DFT results

| Compound | Theory | Remark | Thermodynamic threshold energy at 0 K [eV] |
|---|---|---|---|
| the gas-phase dissociative ionization e⁻ + SiMe2F(NHSiMe3) → SiMe2(NHSiMe3) + F⁺ + 2 e⁻ | B2GP-PLYP-D3(BJ)//ωB97X-D3(BJ) | not checked against measurements | 24.25 |